Crystal; Symmetry; Method; Remark; Result
Ti₂AlC; #166; r2SCAN; -; "interband ε2 (3 eV) 16; interband ε2 (5 eV) 9.5"
Ba₃ZnIn; #63; r2SCAN+rVV10; -; "interband ε2 (0.5 eV) 54; interband ε2 (0.75 eV) 40; interband ε2 (1 eV) 32; interband ε2 (1.25 eV) 21; interband ε2 (1.5 eV) 16; interband ε2 (2 eV) 12"
CaAgScTe₃; #12; r2SCAN+rVV10; -; "mean Bader basin volume (Ag) 22.5 Å³; mean Bader basin volume (Ca) 15.2 Å³; mean Bader basin volume (Sc) 12.1 Å³; mean Bader basin volume (Te) 39.8 Å³"
CoGe₂; #64; r2SCAN; -; "colour CIELAB (L*) 73; colour CIELAB (a*) -3; colour CIELAB (b*) -3; colour CIELAB (C*) 4"
ordered TaW₂.₅Mo₀.₅; #55; r2SCAN; -; "mean Bader basin volume (Ta) 14.2 Å³; mean Bader basin volume (W) 17.2 Å³; mean Bader basin volume (Mo) 16.1 Å³"
PbAl₂GeO₆; #15; r2SCAN shifted to the HSE06 gap; -; "refractive index at long wavelengths 1.81; electronic permittivity 3.27; refractive index at 589 nm 1.84; birefringence at long wavelengths 0.067; birefringence at 589 nm 0.070; Abbe number 33"
La₄Ir₃Ge; #25; r2SCAN; metallic, and in good metals electrons carry most of the heat; "bulk over shear modulus 4.41; longitudinal sound speed 3.34 km/s; transverse sound speed 1.39 km/s; mean sound speed 1.57 km/s; Debye temperature 161 K; minimum lattice thermal conductivity 0.40 W/(m K)"
MoS₂Br₁₂; #12; r2SCAN+U+rVV10 shifted to the HSE06 gap; -; "refractive index at long wavelengths 2.38; electronic permittivity 5.68; refractive index at 589 nm 2.83; birefringence at long wavelengths 0.455; birefringence at 589 nm 0.613; onset of direct absorption at 1 per μm 1.38 eV"
RbLaCdSe₃; #63; r2SCAN+rVV10; -; "energy above hull 11 meV/atom; cohesive energy 4.04 eV/atom; density 5.02 g/cm³"
KTl; #64; r2SCAN; -; calculated band gap 0.33 eV
Rb₅LiNiSi₂O₈; #15; r2SCAN+U; -; "bulk over shear modulus 2.32; longitudinal sound speed 3.99 km/s; transverse sound speed 2.09 km/s; mean sound speed 2.34 km/s; Debye temperature 268 K; minimum lattice thermal conductivity 0.67 W/(m K)"
MgPd₅Al; #123; r2SCAN; -; volume 15.7 Å³ per atom